First-principles data

[DFT (r2SCAN)] CaCs2F4 in I4/mmm: volume = 21.4 Å³/atom
[optPBE-vdW] Sr2IrAuIn4 in Amm2, neutral In vacancy (12-fold site), 32-atom cell, from the pure elements (remark: doubtful: it includes the strain energy of another functional's geometry): defect formation energy = 1.37 eV
[hybrid DFT (HSE06)] Co2Cu2Pt in Immm, (110) slab, t_film = 8.4 Å (remark: doubtful: it includes the strain energy of another functional's geometry): surface energy = 1.19 J/m2
[DFT (PBEsol)] Ba2O6RuTa in Fm-3m, substitutional niobium on the tantalum site, substitution level 1/4: substitution energy = 0.45 eV
[PBEsol+D3(BJ)] ordered CdS0.2Te0.8 in Cm, substitutional selenium on the tellurium site (site 4 of 4), substitution level 1/12: substitution energy = -0.51 eV
[PET-OMat-S (machine-learned potential)] AgGa4Ir3Sr2 in C222, substitutional mercury on the gallium site (site 3 of 3), substitution level 1/12: substitution energy = 1.12 eV
[DFT (PBEsol)] Cd2Se3Zn in P3m1: volume = 26.1 Å³/atom
[LAK] chalcopyrite magnesium silicon phosphide, substitutional ruthenium on the silicon site, substitution level 1/10 (remark: doubtful: it includes the strain energy of another functional's geometry): substitution energy = 1.17 eV
[DFT (PBEsol)] Au3Ag2CuIn2 in Cm, (010) surface, 4.5 Å film: work function = 4.69 eV
[DFT (PBEsol)] Fe4GaGe3 in R3, neutral boron at an interstitial site, 32-atom supercell: largest shift of a host atom = 0.274 Å
[hybrid DFT (HSE06)] Cu3La2MgZn4 in P-4m2, neutral copper on the zinc site (site 1 of 3), 40-atom supercell: density of states within about 0.4 eV of the Fermi level = 0.608 states/eV per atom
[DFT (PBEsol)] Co3Cu4 in R3m, (11-20) slab, t_film = 5.0 Å: net moment = 0.73 μB/atom
[MS1] Ni2YZn3 in P6/mmm, neutral zinc on the yttrium site, 36-atom supercell, elemental reference states (remark: doubtful: it includes the strain energy of another functional's geometry): defect formation energy = 2.74 eV
[DFT (r2SCAN)] Ag3Ca2Mg in P-3m1, (10-10) slab, t_film = 8.7 Å: work function = 3.21 eV
[DFT (PBEsol)] Mn2V2O7 in P-1, neutral V vacancy, 66-atom cell, from the pure elements: defect formation energy = 6.30 eV
[DFT (PBEsol)] CaScAu4Al2 in R-3m, Sn substituting for Al, 1 in 8: density of states within about 0.4 eV of the Fermi level = 0.396 states/eV per atom
[DFT (LDA)] Pt3Ti2Zn in C2/m, (100) slab, t_film = 8.2 Å: net moment = 0.01 μB/atom
[DFT (r2SCAN)] ordered Mg0.2Cd0.8O, (001)-oriented slab, ca. 9 Å thick, outermost cadmium exchanged for zinc: electron affinity = 4.75 eV
[DFT (r2SCAN)] LiCa2NTe in P4/mmm, Zn substituting for Li, 1 in 6 (remark: doubtful): substitution energy = 1.08 eV
[HISS] Ag5Cu in P4/mmm, (110) slab, t_film = 8.1 Å: work function = 4.08 eV
[GW (G0W0@r²SCAN)] ordered Zr0.75Ti0.25S2 in R-3m: calculated band gap = 1.56 eV
[DFT (r2SCAN)] Ag2In3La3Rh in P-62m, (10-10) slab, t_film = 6.5 Å: work function = 2.53 eV
[DFT (r2SCAN)] OZr2 in P-3m1, (11-20) slab, t_film = 4.9 Å: mean distance to the nearest neighbour = 2.143 Å, distance between the film's outermost nuclei = 3.103 Å, shortest distance between two atoms = 2.086 Å
[DFT (PBEsol)] sinoite (disilicon dinitride oxide), substitutional indium on the silicon site, substitution level 1/16: substitution energy = 6.11 eV